Relaxed structures from a DFT study of these cases:
- a 2-atom Sn cluster on bare ZrN(100)
- a single Sn adatom on bare ZrN(100)
- a 3-atom Sn cluster on bare ZrN(100)
- a 4-atom Sn cluster on bare ZrN(100)
- a 5-atom Sn cluster on bare ZrN(100)
- a 6-atom Sn cluster on bare ZrN(100)

They can include metastable forms and reference structures, such as a clean host or a free molecule. Learned potentials proposed many of the starting structures, and made any amorphous part.

A slab (N52Sn3Zr52), relaxed in PBEsol with the first 52 atoms held:
107
Lattice="11.6696 0 0 0 11.6696 0 0 0 25.4" pbc="T T F"
N 0 0 2
Zr 2.244 0.449 2
N 4.488 0.898 2
Zr 6.732 1.346 2
N 8.977 1.795 2
Zr 11.221 2.244 2
N 1.795 2.693 2
Zr 4.04 3.142 2
N 6.284 3.591 2
Zr 8.528 4.04 2
N 10.772 4.488 2
Zr 1.346 4.937 2
N 3.591 5.386 2
Zr 5.835 5.835 2
N 8.079 6.284 2
Zr 10.323 6.732 2
N 0.898 7.181 2
Zr 3.142 7.63 2
N 5.386 8.079 2
Zr 7.63 8.528 2
N 9.874 8.977 2
Zr 0.449 9.425 2
N 2.693 9.874 2
Zr 4.937 10.323 2
N 7.181 10.772 2
Zr 9.425 11.221 2
Zr 0 0 4.289
N 2.244 0.449 4.289
Zr 4.488 0.898 4.289
N 6.732 1.346 4.289
Zr 8.977 1.795 4.289
N 11.221 2.244 4.289
Zr 1.795 2.693 4.289
N 4.04 3.142 4.289
Zr 6.284 3.591 4.289
N 8.528 4.04 4.289
Zr 10.772 4.488 4.289
N 1.346 4.937 4.289
Zr 3.591 5.386 4.289
N 5.835 5.835 4.289
Zr 8.079 6.284 4.289
N 10.323 6.732 4.289
Zr 0.898 7.181 4.289
N 3.142 7.63 4.289
Zr 5.386 8.079 4.289
N 7.63 8.528 4.289
Zr 9.874 8.977 4.289
N 0.449 9.425 4.289
Zr 2.693 9.874 4.289
N 4.937 10.323 4.289
Zr 7.181 10.772 4.289
N 9.425 11.221 4.289
Zr 6.733 1.345 6.542
Zr 11.231 2.245 6.544
Zr 8.518 4.039 6.544
Zr 1.346 4.939 6.542
Zr 10.314 6.736 6.544
Zr 3.141 7.632 6.545
Zr 7.628 8.517 6.547
Zr 0.451 9.437 6.547
Zr 4.938 10.322 6.545
Zr 9.435 11.217 6.544
N 0.01 0.006 6.613
Zr 2.251 0.46 6.568
N 4.488 0.9 6.627
N 8.982 1.796 6.576
N 1.801 2.697 6.627
Zr 4.04 3.142 6.581
N 6.278 3.587 6.627
N 10.767 4.488 6.576
N 3.591 5.384 6.627
Zr 5.828 5.824 6.568
N 8.069 6.278 6.613
N 0.893 7.189 6.574
N 5.385 8.073 6.616
N 9.874 8.977 6.575
N 2.694 9.88 6.616
N 7.186 10.765 6.574
N 2.245 0.458 8.714
Zr 8.989 1.786 8.722
Zr 10.759 4.497 8.722
N 5.834 5.826 8.714
Zr 0.87 7.186 8.721
Zr 9.874 8.977 8.726
Zr 7.209 10.767 8.721
Zr 4.559 0.847 8.835
N 11.199 2.259 8.837
Zr 1.727 2.742 8.837
N 4.04 3.142 8.788
Zr 6.352 3.542 8.837
N 8.549 4.024 8.837
Zr 3.52 5.437 8.835
Zr 8.122 6.291 8.795
N 3.112 7.651 8.848
Zr 5.385 8.123 8.794
N 7.645 8.536 8.838
N 0.434 9.417 8.837
Zr 2.694 9.83 8.794
N 4.967 10.302 8.848
Zr 11.627 11.662 8.795
N 6.772 1.322 8.853
N 1.307 4.962 8.853
N 10.309 6.74 8.887
N 9.439 11.213 8.887
Sn 2.245 0.455 10.928
Sn 5.834 5.829 10.928
Sn 4.04 3.142 11.058

A slab (N52Sn3Zr52), relaxed in RPBE with the first 52 atoms held:
107
Lattice="11.6696 0 0 0 11.6696 0 0 0 25.4" pbc="T T F"
N 0 0 2
Zr 2.244 0.449 2
N 4.488 0.898 2
Zr 6.732 1.346 2
N 8.977 1.795 2
Zr 11.221 2.244 2
N 1.795 2.693 2
Zr 4.04 3.142 2
N 6.284 3.591 2
Zr 8.528 4.04 2
N 10.772 4.488 2
Zr 1.346 4.937 2
N 3.591 5.386 2
Zr 5.835 5.835 2
N 8.079 6.284 2
Zr 10.323 6.732 2
N 0.898 7.181 2
Zr 3.142 7.63 2
N 5.386 8.079 2
Zr 7.63 8.528 2
N 9.874 8.977 2
Zr 0.449 9.425 2
N 2.693 9.874 2
Zr 4.937 10.323 2
N 7.181 10.772 2
Zr 9.425 11.221 2
Zr 0 0 4.289
N 2.244 0.449 4.289
Zr 4.488 0.898 4.289
N 6.732 1.346 4.289
Zr 8.977 1.795 4.289
N 11.221 2.244 4.289
Zr 1.795 2.693 4.289
N 4.04 3.142 4.289
Zr 6.284 3.591 4.289
N 8.528 4.04 4.289
Zr 10.772 4.488 4.289
N 1.346 4.937 4.289
Zr 3.591 5.386 4.289
N 5.835 5.835 4.289
Zr 8.079 6.284 4.289
N 10.323 6.732 4.289
Zr 0.898 7.181 4.289
N 3.142 7.63 4.289
Zr 5.386 8.079 4.289
N 7.63 8.528 4.289
Zr 9.874 8.977 4.289
N 0.449 9.425 4.289
Zr 2.693 9.874 4.289
N 4.937 10.323 4.289
Zr 7.181 10.772 4.289
N 9.425 11.221 4.289
Zr 2.242 0.457 6.619
Zr 6.731 1.351 6.616
Zr 11.236 2.249 6.614
Zr 4.024 3.138 6.614
Zr 8.529 4.035 6.617
Zr 1.349 4.929 6.619
Zr 5.83 5.83 6.613
N 8.076 6.28 6.636
Zr 10.325 6.727 6.616
N 0.9 7.173 6.637
Zr 3.14 7.629 6.619
N 5.386 8.077 6.633
Zr 7.63 8.528 6.613
N 9.874 8.979 6.633
Zr 0.45 9.426 6.619
N 2.691 9.882 6.638
Zr 4.935 10.328 6.616
N 7.184 10.776 6.636
Zr 9.431 11.225 6.613
N 0.001 0.005 6.682
N 4.485 0.903 6.678
N 8.985 1.795 6.662
N 1.795 2.693 6.709
N 6.275 3.591 6.662
N 10.775 4.483 6.678
N 3.589 5.381 6.682
Zr 8.074 6.294 8.831
Zr 0.894 7.197 8.835
Zr 5.388 8.093 8.831
Zr 9.872 8.963 8.831
Zr 2.696 9.859 8.836
Zr 7.186 10.761 8.831
N 2.245 0.443 8.917
Zr 4.515 0.859 8.909
Zr 8.933 1.782 8.886
N 11.25 2.246 8.86
N 4.011 3.14 8.86
Zr 6.327 3.603 8.886
Zr 10.745 4.528 8.908
N 1.346 4.943 8.919
Zr 3.594 5.435 8.911
N 5.844 5.855 8.944
N 9.416 11.201 8.943
Zr 11.666 11.621 8.912
N 6.75 1.334 8.962
Zr 1.795 2.694 9.022
N 8.511 4.052 8.962
N 10.323 6.732 9.013
N 3.145 7.628 9.017
N 7.63 8.528 9.001
N 0.446 9.428 9.017
N 4.937 10.324 9.013
Sn 10.984 2.203 11.219
Sn 4.274 3.191 11.219
Sn 1.804 2.651 12.507

A slab (N52Sn3Zr52), relaxed in PBEsol with the first 52 atoms held:
107
Lattice="11.6696 0 0 0 11.6696 0 0 0 25.4" pbc="T T F"
N 0 0 2
Zr 2.244 0.449 2
N 4.488 0.898 2
Zr 6.732 1.346 2
N 8.977 1.795 2
Zr 11.221 2.244 2
N 1.795 2.693 2
Zr 4.04 3.142 2
N 6.284 3.591 2
Zr 8.528 4.04 2
N 10.772 4.488 2
Zr 1.346 4.937 2
N 3.591 5.386 2
Zr 5.835 5.835 2
N 8.079 6.284 2
Zr 10.323 6.732 2
N 0.898 7.181 2
Zr 3.142 7.63 2
N 5.386 8.079 2
Zr 7.63 8.528 2
N 9.874 8.977 2
Zr 0.449 9.425 2
N 2.693 9.874 2
Zr 4.937 10.323 2
N 7.181 10.772 2
Zr 9.425 11.221 2
Zr 0 0 4.289
N 2.244 0.449 4.289
Zr 4.488 0.898 4.289
N 6.732 1.346 4.289
Zr 8.977 1.795 4.289
N 11.221 2.244 4.289
Zr 1.795 2.693 4.289
N 4.04 3.142 4.289
Zr 6.284 3.591 4.289
N 8.528 4.04 4.289
Zr 10.772 4.488 4.289
N 1.346 4.937 4.289
Zr 3.591 5.386 4.289
N 5.835 5.835 4.289
Zr 8.079 6.284 4.289
N 10.323 6.732 4.289
Zr 0.898 7.181 4.289
N 3.142 7.63 4.289
Zr 5.386 8.079 4.289
N 7.63 8.528 4.289
Zr 9.874 8.977 4.289
N 0.449 9.425 4.289
Zr 2.693 9.874 4.289
N 4.937 10.323 4.289
Zr 7.181 10.772 4.289
N 9.425 11.221 4.289
Zr 7.63 8.528 6.549
N 0.001 0.004 6.619
Zr 2.242 0.457 6.556
N 4.486 0.902 6.614
Zr 6.731 1.351 6.554
N 8.984 1.795 6.603
Zr 11.235 2.248 6.552
N 1.795 2.693 6.638
Zr 4.025 3.138 6.551
N 6.277 3.591 6.603
Zr 8.53 4.035 6.554
N 10.775 4.484 6.614
Zr 1.349 4.93 6.556
N 3.59 5.382 6.618
Zr 5.83 5.83 6.552
N 8.077 6.28 6.58
Zr 10.325 6.728 6.552
N 0.899 7.174 6.581
Zr 3.14 7.63 6.554
N 5.386 8.076 6.576
N 9.874 8.979 6.577
Zr 0.451 9.426 6.554
N 2.691 9.882 6.581
Zr 4.935 10.328 6.552
N 7.183 10.776 6.581
Zr 9.43 11.226 6.551
N 11.251 2.246 8.747
N 4.01 3.139 8.747
Zr 8.074 6.293 8.73
Zr 0.894 7.197 8.733
Zr 5.387 8.092 8.729
Zr 9.873 8.963 8.729
Zr 2.696 9.859 8.733
Zr 7.186 10.762 8.73
N 2.245 0.44 8.809
Zr 4.514 0.857 8.796
N 6.749 1.332 8.849
Zr 8.931 1.782 8.78
Zr 6.329 3.603 8.78
N 8.511 4.054 8.85
Zr 10.746 4.53 8.795
N 1.345 4.946 8.811
Zr 3.591 5.436 8.798
N 5.845 5.856 8.834
N 9.416 11.2 8.834
Zr -0.001 11.62 8.799
Zr 1.795 2.694 8.887
N 10.322 6.734 8.888
N 3.145 7.629 8.891
N 7.63 8.528 8.877
N 0.446 9.427 8.89
N 4.938 10.322 8.888
Sn 11.016 2.209 11.019
Sn 4.243 3.183 11.018
Sn 1.804 2.648 12.257

A slab (N52Sn4Zr52), relaxed in r2SCAN+rVV10 with the first 52 atoms held:
108
Lattice="11.6696 0 0 0 11.6696 0 0 0 25.4" pbc="T T F"
N 0 0 2
Zr 2.244 0.449 2
N 4.488 0.898 2
Zr 6.732 1.346 2
N 8.977 1.795 2
Zr 11.221 2.244 2
N 1.795 2.693 2
Zr 4.04 3.142 2
N 6.284 3.591 2
Zr 8.528 4.04 2
N 10.772 4.488 2
Zr 1.346 4.937 2
N 3.591 5.386 2
Zr 5.835 5.835 2
N 8.079 6.284 2
Zr 10.323 6.732 2
N 0.898 7.181 2
Zr 3.142 7.63 2
N 5.386 8.079 2
Zr 7.63 8.528 2
N 9.874 8.977 2
Zr 0.449 9.425 2
N 2.693 9.874 2
Zr 4.937 10.323 2
N 7.181 10.772 2
Zr 9.425 11.221 2
Zr 0 0 4.289
N 2.244 0.449 4.289
Zr 4.488 0.898 4.289
N 6.732 1.346 4.289
Zr 8.977 1.795 4.289
N 11.221 2.244 4.289
Zr 1.795 2.693 4.289
N 4.04 3.142 4.289
Zr 6.284 3.591 4.289
N 8.528 4.04 4.289
Zr 10.772 4.488 4.289
N 1.346 4.937 4.289
Zr 3.591 5.386 4.289
N 5.835 5.835 4.289
Zr 8.079 6.284 4.289
N 10.323 6.732 4.289
Zr 0.898 7.181 4.289
N 3.142 7.63 4.289
Zr 5.386 8.079 4.289
N 7.63 8.528 4.289
Zr 9.874 8.977 4.289
N 0.449 9.425 4.289
Zr 2.693 9.874 4.289
N 4.937 10.323 4.289
Zr 7.181 10.772 4.289
N 9.425 11.221 4.289
Zr 2.253 0.441 6.6
Zr 6.736 1.348 6.562
N 8.987 1.8 6.647
Zr 11.231 2.24 6.573
Zr 4.042 3.129 6.558
N 6.289 3.597 6.606
Zr 8.54 4.047 6.567
N 10.779 4.48 6.646
Zr 1.344 4.929 6.554
N 3.591 5.386 6.608
Zr 5.838 5.842 6.555
N 8.072 6.292 6.646
Zr 10.311 6.725 6.567
N 0.892 7.175 6.606
Zr 3.139 7.643 6.558
Zr 7.619 8.532 6.573
N 9.864 8.972 6.647
Zr 0.446 9.424 6.562
Zr 4.928 10.33 6.6
Zr 9.425 11.221 6.556
N 0.004 0.001 6.664
N 4.492 0.893 6.67
N 1.799 2.685 6.661
N 5.382 8.086 6.661
N 2.689 9.879 6.67
N 7.177 10.771 6.664
N 11.243 2.247 8.741
N 7.608 8.526 8.74
N 2.235 0.462 8.799
Zr 8.946 1.807 8.843
Zr 6.287 3.603 8.766
Zr 10.773 4.532 8.849
Zr 3.591 5.386 8.762
Zr 8.078 6.24 8.849
Zr 0.895 7.169 8.766
Zr 9.905 8.965 8.844
N 4.947 10.311 8.799
N 9.425 11.221 8.825
Zr 4.539 0.962 8.907
N 6.762 1.378 8.893
Zr 1.842 2.757 8.896
N 4.056 3.175 8.882
N 8.523 4.061 8.887
N 1.36 4.952 8.861
N 5.822 5.82 8.861
N 10.328 6.712 8.887
N 3.125 7.597 8.882
Zr 5.34 8.015 8.896
N 0.42 9.394 8.893
Zr 2.642 9.81 8.907
Zr 7.228 10.829 8.898
Zr 11.623 11.613 8.898
Sn 11.207 2.254 10.982
Sn 7.644 8.517 10.981
Sn 2.212 0.471 11.071
Sn 4.97 10.3 11.071

A slab (N52Sn4Zr52), relaxed in r2SCAN+rVV10 with the first 52 atoms held:
108
Lattice="11.6696 0 0 0 11.6696 0 0 0 25.4" pbc="T T F"
N 0 0 2
Zr 2.244 0.449 2
N 4.488 0.898 2
Zr 6.732 1.346 2
N 8.977 1.795 2
Zr 11.221 2.244 2
N 1.795 2.693 2
Zr 4.04 3.142 2
N 6.284 3.591 2
Zr 8.528 4.04 2
N 10.772 4.488 2
Zr 1.346 4.937 2
N 3.591 5.386 2
Zr 5.835 5.835 2
N 8.079 6.284 2
Zr 10.323 6.732 2
N 0.898 7.181 2
Zr 3.142 7.63 2
N 5.386 8.079 2
Zr 7.63 8.528 2
N 9.874 8.977 2
Zr 0.449 9.425 2
N 2.693 9.874 2
Zr 4.937 10.323 2
N 7.181 10.772 2
Zr 9.425 11.221 2
Zr 0 0 4.289
N 2.244 0.449 4.289
Zr 4.488 0.898 4.289
N 6.732 1.346 4.289
Zr 8.977 1.795 4.289
N 11.221 2.244 4.289
Zr 1.795 2.693 4.289
N 4.04 3.142 4.289
Zr 6.284 3.591 4.289
N 8.528 4.04 4.289
Zr 10.772 4.488 4.289
N 1.346 4.937 4.289
Zr 3.591 5.386 4.289
N 5.835 5.835 4.289
Zr 8.079 6.284 4.289
N 10.323 6.732 4.289
Zr 0.898 7.181 4.289
N 3.142 7.63 4.289
Zr 5.386 8.079 4.289
N 7.63 8.528 4.289
Zr 9.874 8.977 4.289
N 0.449 9.425 4.289
Zr 2.693 9.874 4.289
N 4.937 10.323 4.289
Zr 7.181 10.772 4.289
N 9.425 11.221 4.289
Zr 11.225 2.247 6.549
Zr 5.827 5.837 6.548
N -0.001 0.004 6.604
Zr 2.248 0.453 6.568
N 4.493 0.899 6.605
Zr 6.735 1.346 6.563
N 8.981 1.799 6.649
N 1.796 2.701 6.649
Zr 4.042 3.145 6.565
Zr 8.532 4.048 6.566
Zr 1.335 4.941 6.572
Zr 10.324 6.732 6.595
Zr 3.135 7.634 6.567
Zr 7.638 8.518 6.571
Zr 0.445 9.42 6.572
N 2.698 9.878 6.599
Zr 4.945 10.326 6.561
N 7.185 10.764 6.647
Zr 9.428 11.215 6.57
N 6.288 3.595 6.651
N 10.769 4.489 6.673
N 3.582 5.387 6.652
N 8.078 6.283 6.676
N 0.894 7.178 6.669
N 5.387 8.082 6.655
N 9.873 8.97 6.666
N 1.343 4.935 8.736
N 7.629 8.533 8.734
Zr 4.49 0.895 8.771
Zr 8.992 1.748 8.843
N 11.238 2.219 8.813
Zr 6.243 3.574 8.842
N 8.534 4.043 8.764
Zr 3.622 5.397 8.848
N 5.797 5.832 8.825
Zr 2.688 9.899 8.767
Zr 7.175 10.813 8.849
Zr 0.016 11.668 8.768
N 2.255 0.457 8.937
N 6.721 1.323 8.883
Zr 1.82 2.647 8.854
N 4.058 3.129 8.876
Zr 10.789 4.401 8.946
Zr 7.989 6.267 8.946
N 10.312 6.717 8.865
Zr 0.946 7.236 8.893
N 3.155 7.66 8.882
Zr 5.333 8.087 8.854
Zr 9.905 9.045 8.891
N 0.461 9.439 8.918
N 4.923 10.343 8.859
N 9.438 11.243 8.886
Sn 8.498 3.993 11.027
Sn 1.382 4.919 10.981
Sn 7.599 8.558 10.978
Sn 10.28 6.676 11.241

A slab (N52Sn4Zr52), relaxed in r2SCAN+rVV10 with the first 52 atoms held:
108
Lattice="11.6696 0 0 0 11.6696 0 0 0 25.4" pbc="T T F"
N 0 0 2
Zr 2.244 0.449 2
N 4.488 0.898 2
Zr 6.732 1.346 2
N 8.977 1.795 2
Zr 11.221 2.244 2
N 1.795 2.693 2
Zr 4.04 3.142 2
N 6.284 3.591 2
Zr 8.528 4.04 2
N 10.772 4.488 2
Zr 1.346 4.937 2
N 3.591 5.386 2
Zr 5.835 5.835 2
N 8.079 6.284 2
Zr 10.323 6.732 2
N 0.898 7.181 2
Zr 3.142 7.63 2
N 5.386 8.079 2
Zr 7.63 8.528 2
N 9.874 8.977 2
Zr 0.449 9.425 2
N 2.693 9.874 2
Zr 4.937 10.323 2
N 7.181 10.772 2
Zr 9.425 11.221 2
Zr 0 0 4.289
N 2.244 0.449 4.289
Zr 4.488 0.898 4.289
N 6.732 1.346 4.289
Zr 8.977 1.795 4.289
N 11.221 2.244 4.289
Zr 1.795 2.693 4.289
N 4.04 3.142 4.289
Zr 6.284 3.591 4.289
N 8.528 4.04 4.289
Zr 10.772 4.488 4.289
N 1.346 4.937 4.289
Zr 3.591 5.386 4.289
N 5.835 5.835 4.289
Zr 8.079 6.284 4.289
N 10.323 6.732 4.289
Zr 0.898 7.181 4.289
N 3.142 7.63 4.289
Zr 5.386 8.079 4.289
N 7.63 8.528 4.289
Zr 9.874 8.977 4.289
N 0.449 9.425 4.289
Zr 2.693 9.874 4.289
N 4.937 10.323 4.289
Zr 7.181 10.772 4.289
N 9.425 11.221 4.289
N 0.01 0.001 6.647
Zr 2.256 0.456 6.587
Zr 6.719 1.346 6.59
N 8.966 1.796 6.649
Zr 11.218 2.241 6.576
Zr 4.041 3.136 6.612
Zr 8.516 4.033 6.568
N 10.774 4.488 6.615
Zr 1.359 4.926 6.562
N 3.592 5.375 6.634
Zr 5.828 5.826 6.567
N 8.071 6.28 6.605
Zr 10.32 6.733 6.564
N 0.893 7.179 6.608
Zr 3.145 7.62 6.575
N 5.39 8.08 6.613
Zr 7.631 8.536 6.57
N 9.882 8.983 6.605
Zr 0.456 9.433 6.561
N 2.694 9.882 6.638
Zr 4.935 10.326 6.561
N 7.178 10.783 6.636
Zr 9.429 11.226 6.569
N 4.49 0.89 6.687
N 1.798 2.692 6.67
N 6.277 3.587 6.673
N 2.27 0.483 8.791
N 6.695 1.373 8.794
N 4.048 3.091 8.807
Zr 10.752 4.501 8.772
N 1.308 4.951 8.838
N 5.863 5.857 8.844
Zr 8.086 6.309 8.769
Zr 0.888 7.171 8.772
Zr 5.392 8.073 8.779
Zr 9.885 8.966 8.772
N 0.431 9.398 8.842
N 4.943 10.306 8.828
Zr 11.629 11.659 8.85
Zr 9.018 1.807 8.852
N 11.204 2.257 8.898
Zr 1.738 2.723 8.916
Zr 6.319 3.64 8.919
N 8.53 4.063 8.879
Zr 3.579 5.451 8.86
N 10.326 6.733 8.92
N 7.636 8.522 8.934
Zr 2.688 9.797 8.855
Zr 7.221 10.711 8.855
N 9.456 11.197 8.862
Zr 4.504 0.824 8.973
N 3.135 7.629 8.95
Sn 2.09 0.14 11.09
Sn 6.996 1.118 11.094
Sn 3.938 3.619 11.114
Sn 4.433 1.174 12.405

A slab (N52Sn4Zr52), relaxed in RPBE with the first 52 atoms held:
108
Lattice="11.6696 0 0 0 11.6696 0 0 0 25.4" pbc="T T F"
N 0 0 2
Zr 2.244 0.449 2
N 4.488 0.898 2
Zr 6.732 1.346 2
N 8.977 1.795 2
Zr 11.221 2.244 2
N 1.795 2.693 2
Zr 4.04 3.142 2
N 6.284 3.591 2
Zr 8.528 4.04 2
N 10.772 4.488 2
Zr 1.346 4.937 2
N 3.591 5.386 2
Zr 5.835 5.835 2
N 8.079 6.284 2
Zr 10.323 6.732 2
N 0.898 7.181 2
Zr 3.142 7.63 2
N 5.386 8.079 2
Zr 7.63 8.528 2
N 9.874 8.977 2
Zr 0.449 9.425 2
N 2.693 9.874 2
Zr 4.937 10.323 2
N 7.181 10.772 2
Zr 9.425 11.221 2
Zr 0 0 4.289
N 2.244 0.449 4.289
Zr 4.488 0.898 4.289
N 6.732 1.346 4.289
Zr 8.977 1.795 4.289
N 11.221 2.244 4.289
Zr 1.795 2.693 4.289
N 4.04 3.142 4.289
Zr 6.284 3.591 4.289
N 8.528 4.04 4.289
Zr 10.772 4.488 4.289
N 1.346 4.937 4.289
Zr 3.591 5.386 4.289
N 5.835 5.835 4.289
Zr 8.079 6.284 4.289
N 10.323 6.732 4.289
Zr 0.898 7.181 4.289
N 3.142 7.63 4.289
Zr 5.386 8.079 4.289
N 7.63 8.528 4.289
Zr 9.874 8.977 4.289
N 0.449 9.425 4.289
Zr 2.693 9.874 4.289
N 4.937 10.323 4.289
Zr 7.181 10.772 4.289
N 9.425 11.221 4.289
Zr 2.252 0.442 6.645
Zr 6.735 1.348 6.602
Zr 11.23 2.241 6.616
Zr 4.042 3.131 6.598
N 6.287 3.596 6.628
Zr 8.537 4.045 6.607
Zr 1.345 4.932 6.594
N 3.591 5.386 6.632
Zr 5.837 5.84 6.594
Zr 10.314 6.728 6.607
N 0.894 7.176 6.628
Zr 3.139 7.641 6.599
Zr 7.621 8.531 6.616
Zr 0.447 9.424 6.602
Zr 4.929 10.33 6.645
Zr 9.425 11.221 6.597
N 0.004 0.003 6.689
N 4.49 0.892 6.694
N 8.988 1.798 6.67
N 1.798 2.685 6.688
N 10.778 4.481 6.67
N 8.073 6.292 6.67
N 5.383 8.087 6.688
N 9.863 8.974 6.67
N 2.691 9.88 6.694
N 7.177 10.769 6.689
N 11.24 2.246 8.825
Zr 6.286 3.602 8.817
Zr 3.591 5.386 8.813
Zr 0.895 7.17 8.817
N 7.611 8.526 8.825
N 2.237 0.46 8.887
Zr 8.943 1.806 8.89
Zr 1.839 2.755 8.946
Zr 10.773 4.533 8.896
N 1.359 4.953 8.941
N 5.822 5.819 8.942
Zr 8.078 6.239 8.895
Zr 5.343 8.018 8.946
Zr 9.908 8.966 8.89
N 4.944 10.312 8.887
Zr 7.225 10.825 8.946
N 9.425 11.221 8.91
Zr 11.626 11.617 8.946
Zr 4.536 0.959 8.954
N 6.758 1.377 8.981
N 4.055 3.173 8.968
N 8.523 4.059 8.971
N 10.328 6.713 8.971
N 3.126 7.599 8.968
N 0.423 9.395 8.981
Zr 2.645 9.813 8.953
Sn 11.21 2.254 11.124
Sn 7.641 8.518 11.124
Sn 2.206 0.476 11.232
Sn 4.975 10.295 11.232

A slab (N52Sn4Zr52), relaxed in PBEsol with the first 52 atoms held:
108
Lattice="11.6696 0 0 0 11.6696 0 0 0 25.4" pbc="T T F"
N 0 0 2
Zr 2.244 0.449 2
N 4.488 0.898 2
Zr 6.732 1.346 2
N 8.977 1.795 2
Zr 11.221 2.244 2
N 1.795 2.693 2
Zr 4.04 3.142 2
N 6.284 3.591 2
Zr 8.528 4.04 2
N 10.772 4.488 2
Zr 1.346 4.937 2
N 3.591 5.386 2
Zr 5.835 5.835 2
N 8.079 6.284 2
Zr 10.323 6.732 2
N 0.898 7.181 2
Zr 3.142 7.63 2
N 5.386 8.079 2
Zr 7.63 8.528 2
N 9.874 8.977 2
Zr 0.449 9.425 2
N 2.693 9.874 2
Zr 4.937 10.323 2
N 7.181 10.772 2
Zr 9.425 11.221 2
Zr 0 0 4.289
N 2.244 0.449 4.289
Zr 4.488 0.898 4.289
N 6.732 1.346 4.289
Zr 8.977 1.795 4.289
N 11.221 2.244 4.289
Zr 1.795 2.693 4.289
N 4.04 3.142 4.289
Zr 6.284 3.591 4.289
N 8.528 4.04 4.289
Zr 10.772 4.488 4.289
N 1.346 4.937 4.289
Zr 3.591 5.386 4.289
N 5.835 5.835 4.289
Zr 8.079 6.284 4.289
N 10.323 6.732 4.289
Zr 0.898 7.181 4.289
N 3.142 7.63 4.289
Zr 5.386 8.079 4.289
N 7.63 8.528 4.289
Zr 9.874 8.977 4.289
N 0.449 9.425 4.289
Zr 2.693 9.874 4.289
N 4.937 10.323 4.289
Zr 7.181 10.772 4.289
N 9.425 11.221 4.289
Zr 6.737 1.35 6.543
Zr 4.044 3.133 6.539
Zr 8.54 4.046 6.547
Zr 1.344 4.932 6.536
Zr 5.838 5.84 6.536
Zr 10.311 6.727 6.547
Zr 3.138 7.639 6.539
Zr 0.445 9.422 6.543
Zr 9.425 11.221 6.538
N 0.004 0.001 6.613
Zr 2.252 0.442 6.581
N 4.491 0.895 6.619
N 8.988 1.799 6.605
Zr 11.231 2.241 6.559
N 1.799 2.686 6.612
N 6.29 3.597 6.571
N 10.778 4.482 6.606
N 3.591 5.386 6.573
N 8.073 6.29 6.606
N 0.891 7.175 6.57
N 5.382 8.086 6.612
Zr 7.619 8.531 6.559
N 9.863 8.973 6.605
N 2.69 9.877 6.619
Zr 4.929 10.33 6.58
N 7.177 10.771 6.613
N 11.244 2.244 8.721
Zr 6.288 3.603 8.718
Zr 3.59 5.386 8.713
Zr 0.893 7.169 8.718
N 7.607 8.527 8.721
N 2.239 0.458 8.771
Zr 4.542 0.967 8.823
Zr 8.945 1.805 8.78
Zr 1.846 2.761 8.817
Zr 10.772 4.533 8.785
N 1.36 4.955 8.832
N 5.821 5.817 8.832
Zr 8.078 6.239 8.785
Zr 5.335 8.011 8.817
Zr 9.905 8.967 8.78
Zr 2.639 9.805 8.823
N 4.943 10.314 8.771
Zr 7.23 10.835 8.819
N 9.425 11.221 8.804
Zr 11.621 11.606 8.819
N 6.761 1.383 8.862
N 4.06 3.177 8.851
N 8.524 4.06 8.857
N 10.327 6.712 8.857
N 3.121 7.595 8.852
N 0.42 9.389 8.862
Sn 11.241 2.237 10.94
Sn 7.609 8.536 10.94
Sn 2.201 0.479 11.011
Sn 4.978 10.293 11.011
